Simulation summary

r²SCAN+rVV10 run on polar o-phase (Pca21) Hf0.5Zr0.5O2 (111) film with 5 layers of metal ions and vacuum on both sides, polar axis c, Hf and Zr in alternate planes, with 4 × (O replaced by NH) on each face per 45 Å² cell (remark: not checked against measurements) finished: average bond length of 4-fold coordinated N at the positive polar surface = 2.10 Å, average net atomic charge (Bader) of nitrogen with 4 cation neighbors at the polarization's positive face = -1.66 e, average cation–NH bond length for 3-fold coordinated NH on the positive polar surface = 2.29 Å, mean net charge from Bader analysis of NH with 3 cation neighbours on the polarisation's positive face = -1.26 e, average cation–NH2 bond length for 2-fold coordinated NH2 on the positive polar surface = 2.39 Å, mean net charge from Bader analysis of NH2 with 2 cation neighbours on the polarisation's positive face = -0.69 e
r²SCAN+rVV10 run on (0001)-cut slab of B4 (wurtzite, P63mc) GaN with 10 cationic layers and vacuum on both sides, bare (remark: not checked against measurements; the relaxation didn't fully converge) finished: average bond length of 4-fold coordinated N at the positive polar surface = 1.96 Å, average net atomic charge (Bader) of nitrogen with 4 cation neighbors at the polarization's positive face = -1.59 e
r²SCAN+rVV10 run on polar o-phase (Pca21) ZrO2 (111) film with 5 layers of metal ions and vacuum on both sides, polar axis c, with 2 × (O replaced by NH) on each face per 46 Å² cell (remark: not checked against measurements) finished: mean bond length of N bound to 4 cations (inside the film) = 2.13 Å, mean Bader charge of N bound to 4 cations (inside the film) = -1.66 e
r²SCAN+rVV10 run on polar o-phase (Pca21) HfO2 (001) film with 6 layers of metal ions and vacuum on both sides, polar axis c, with 1 × (3 O replaced by 2 N) on each face per 26 Å² cell, faces named by its polarization as cut (remark: not checked against measurements; the film left that phase as it relaxed, and what it became depends on the search) finished: mean bond length of N bound to 4 cations (inside the film) = 2.07 Å, mean Bader charge of N bound to 4 cations (inside the film) = -1.62 e
r²SCAN+rVV10 run on a free-standing (0001) film of 4 cation layers cut from wurtzite (P63mc) AlN, 2×2 cell, with 3 × (OH⁻ added on the positive face and H⁺ added on the negative face) per 33 Å² cell (remark: not checked against measurements) finished: average bond length of 4-fold coordinated N at the positive polar surface = 1.95 Å, average net atomic charge (Bader) of nitrogen with 4 cation neighbors at the polarization's positive face = -2.34 e, average cation–NH bond length for 3-fold coordinated NH on the positive polar surface = 1.97 Å, mean net charge from Bader analysis of NH with 3 cation neighbours on the polarisation's positive face = -1.59 e, average bond length of 3-fold coordinated O at the positive polar surface = 1.92 Å, average net atomic charge (Bader) of oxygen with 3 cation neighbors at the polarization's positive face = -1.69 e